Computed values

orthorhombic Ni2SnAs in Pmmn by DFT (PBEsol) (remark: without LO-TO splitting) -> highest phonon wavenumber at q = 0 (without LO–TO splitting) 298 cm-1
hexagonal Zr3Co2Cu3 in P-62m by EAM (force field) (remark: doubtful: it relaxed to a cell whose proportions differ from the given one's by over 8%; without LO-TO splitting) -> highest phonon wavenumber at q = 0 (without LO–TO splitting) 277 cm-1
monoclinic HfTi2CrC4 in C2/m by SevenNet-l3i5 (machine-learned potential) (remark: without LO-TO splitting) -> highest phonon wavenumber at q = 0 (without LO–TO splitting) 738 cm-1
TiWCr2N2 in P4mm by PET-OMat-S (machine-learned potential) (remark: without LO-TO splitting) -> highest phonon wavenumber at q = 0 (without LO–TO splitting) 605 cm-1
NaCuF3 in Pnma by SevenNet-0+D3(BJ) (machine-learned potential) (remark: doubtful: it relaxed to a cell whose proportions differ from the given one's by over 8%; without LO-TO splitting) -> highest phonon wavenumber at q = 0 (without LO–TO splitting) 385 cm-1
tetragonal Ir5CoAl4 in P4/mmm by DFT (PBEsol) (remark: without LO-TO splitting) -> highest phonon wavenumber at q = 0 (without LO–TO splitting) 441 cm-1
monoclinic Sc6Se2S3 in C2/m by PET-MAD-S 1.6 (machine-learned potential) (remark: without LO-TO splitting) -> highest phonon wavenumber at q = 0 (without LO–TO splitting) 356 cm-1
trigonal CaMg2PBi in P3m1 by DFT (PBEsol) (remark: without LO-TO splitting) -> highest phonon wavenumber at q = 0 (without LO–TO splitting) 291 cm-1
tetragonal ScPd4As2 in P42/mnm by DFT (PBEsol) (remark: without LO-TO splitting) -> highest phonon wavenumber at q = 0 (without LO–TO splitting) 250 cm-1
Co3PdNi2 in P3m1 by DFT (PBEsol) (remark: without LO-TO splitting) -> highest phonon wavenumber at q = 0 (without LO–TO splitting) 304 cm-1
monoclinic CaP4 in P21/c by DFT (PBEsol) (remark: without LO-TO splitting) -> highest phonon wavenumber at q = 0 (without LO–TO splitting) 476 cm-1
Fr4RbBr5 in Immm by DFT (PBEsol) (remark: without LO-TO splitting) -> highest phonon wavenumber at q = 0 (without LO–TO splitting) 93 cm-1
tetragonal Co2NiGa3 in P4/mmm by DFT (PBEsol) (remark: without LO-TO splitting) -> highest phonon wavenumber at q = 0 (without LO–TO splitting) 250 cm-1
hexagonal Cu3Sn2Bi in P63/mmc by MACE-MPA-0 (machine-learned potential) (remark: without LO-TO splitting) -> highest phonon wavenumber at q = 0 (without LO–TO splitting) 189 cm-1
tetragonal CoPt4Pd in P4/mmm by EAM (force field) (remark: without LO-TO splitting) -> highest phonon wavenumber at q = 0 (without LO–TO splitting) 235 cm-1
tetragonal Sr2Pd2Ag in P4/mbm by DFT (PBEsol) (remark: without LO-TO splitting) -> highest phonon wavenumber at q = 0 (without LO–TO splitting) 168 cm-1